Simulation summary

Task: estimate the GGA-PBE result for a (010) slab of ordered NbAs$_{0.5}$P$_{0.5}$ (Imm2) (6.8 Å thin film).
Answer: electronic DOS in a window of about ±0.2 eV centered on the Fermi energy 0.583 states/eV per atom

Q: What does LDA give for the (10-10) surface of Ta2NbC3 (P-3m1) (10.9 Å film)?
A: The electronic DOS in a window of about ±0.2 eV centered on the Fermi energy is 0.430 states/eV per atom.

Q: What does revPBE give for a (11$\bar{2}$0) slab of ordered Ba$_{0.5}$Ca$_{0.5}$Ga$_{2}$P$_{2}$ (P$\bar{3}$m1) (5.9 Å thin film)?
A: The electronic DOS in a window of about ±0.2 eV centered on the Fermi energy is 0.388 states/eV per atom.

Q: What does r²SCAN give for a (10$\bar{1}$0) slab of WAl$_{5}$ (P6$_{3}$22) (4.2 Å thin film)?
A: The electronic DOS in a window of about ±0.2 eV centered on the Fermi energy is 0.656 states/eV per atom.

Task: estimate the vdW-DF-C09 result for an atomically thin sheet of niobium diselenide (P6$_{3}$/mmc) (number of layers: 1).
Answer: electronic DOS in a window of about ±0.2 eV centered on the Fermi energy 0.908 states/eV per atom

Task: estimate the LDA result for a (11$\bar{2}$0) slab of AlB2-type chromium diboride (P6/mmm) (7.4 Å thin film).
Answer: electronic DOS in a window of about ±0.2 eV centered on the Fermi energy 0.612 states/eV per atom, DOS spin polarization near E$_{F}$ -5.92 % and largest on-site spin moment 0.816 Bohr magnetons

Q: What does RPBE give for the (001) surface of rock-salt TiN (Fm-3m) (16.8 Å film)?
A: The electronic DOS in a window of about ±0.2 eV centered on the Fermi energy is 0.415 states/eV per atom.

Task: estimate the GGA-PBE result for a (10$\bar{1}$0) slab of AuCoAs$_{2}$ (P$\bar{3}$m1) (10.0 Å thin film).
Answer: electronic DOS in a window of about ±0.2 eV centered on the Fermi energy 0.654 states/eV per atom

Task: estimate the RPBE result for platinum digermanide (Pnnm).
Answer: electronic DOS in a window of about ±0.2 eV centered on the Fermi energy 0.345 states/eV per atom

Q: What does GGA-PBEsol give for a (0001) slab of 2H-elemental silver (7.1 Å thin film)?
A: The electronic DOS in a window of about ±0.2 eV centered on the Fermi energy is 0.301 states/eV per atom.

Q: What does GGA-PBEsol give for a (11$\bar{2}$0) slab of PtNi$_{2}$Si$_{6}$ (P$\bar{3}$m1) (7.9 Å thin film)?
A: The electronic DOS in a window of about ±0.2 eV centered on the Fermi energy is 0.259 states/eV per atom.

Task: estimate the GGA-PBEsol result for the (001) surface of FeB (Cmcm) (4.4 Å film).
Answer: electronic DOS in a window of about ±0.2 eV centered on the Fermi energy 0.864 states/eV per atom, DOS spin polarization near E$_{F}$ -50.90 % and largest on-site spin moment 1.655 Bohr magnetons

Q: What does GGA-PBEsol give for alpha-Sn (Fd-3m)?
A: The electronic DOS in a window of about ±0.2 eV centered on the Fermi energy is 0.070 states/eV per atom.

Task: estimate the GGA-PBE result for HfSeTe (P3m1).
Answer: electronic DOS in a window of about ±0.2 eV centered on the Fermi energy 0.212 states/eV per atom and average Fermi velocity 4.010 10⁵ m/s

Task: estimate the GGA-PBEsol result for a (001) slab of bcc iron (17.0 Å thin film).
Answer: electronic DOS in a window of about ±0.2 eV centered on the Fermi energy 1.127 states/eV per atom, DOS spin polarization near E$_{F}$ 7.16 % and largest on-site spin moment 2.839 Bohr magnetons

In experiments on Ti0.5Al0.5N (alloy), the Young's modulus is 450 GPa (film, sputtered coating, approximate value, residual stress -1.5 GPa).
Q: What does GGA-PBEsol give for TiAlN$_{2}$ (P3m1)?
A: The electronic DOS in a window of about ±0.2 eV centered on the Fermi energy is 0.572 states/eV per atom, the average Fermi velocity is 1.881 10⁵ m/s, the polycrystalline shear modulus in the Voigt-Reuss-Hill approximation is 88.42 GPa, the polycrystalline Young's modulus (Hill) is 231.2 GPa, the c$_{11}$ is 338.2 GPa and the c$_{12}$ is 140.3 GPa.